Simulation summary

crystal  system  method  density of states within about 0.2 eV of the Fermi level [states/eV per atom]
fcc Al  (001) slab, 8.0 Å thick layer  LDA  0.425